First-principles data

An O atom (neighbours Ga at 1.87 Å (which has 4 O), Zn at 1.90 Å (3 O), Zn at 1.99 Å (4 O), In at 2.36 Å (5 O); 2.94 Å from the defect) at an O vacancy (charge +2; the missing O was bonded to 1 Ga and 2 Zn; nearest metals Zn at 2.6 Å, Zn at 2.8 Å, Zn at 2.9 Å, Ga at 2.9 Å and Ga at 3.5 Å) in am-InGaZnO4 was studied in HSE06 on r2SCAN geometries (remark: such values missed their lab check; a learned potential made the glass), where its electric quadrupole coupling constant C_Q of the O-17 nucleus equals 2.24 MHz and its ηQ equals 0.44.